Computed values

When tetragonal (P42/nmc) ZrO$_{2}$ co-doped with Y on 12.5% and Ge on 6.25% of the cation sites, with compensating vacancies on 3.12% of the O sites (cell and ions relaxed to zero stress, single Zr$_{26}$Y$_{4}$Ge$_{2}$O$_{62}$ SQS cell) is calculated with r2SCAN+rVV10, the average Bader charge per Y atom is 2.25 e, the average Bader charge per Zr atom is 2.69 e, the average Bader charge per Ge atom is 2.50 e and the average Bader charge per O atom is -1.36 e.